| Formula | System | Method | Remark | Detachment energy of bromine as a free atom, with the charge state staying at 0 [eV] | Br BE w.r.t. isolated atom (Fermi level at In0.5Ga0.5As VB maximum, positive = bound) [eV] |
|---|---|---|---|---|---|
| As dangling bond (backed by one As, one Ga and one In) with added Br near the interface of Al2O3 on As-terminated In0.5Ga0.5As(001) | at a depth of 0.9 Å in In0.5Ga0.5As, measured from interface 1 between its upper As-terminated (001) face and Al2O3 | HSE06 | one site in one model; the carrier is trapped on other atoms nearby; the site was built around H, so may be tight; a lower structure may be missing; the passivant also bonds to other atoms; not checked against measurements | 2.02 | 2.02 |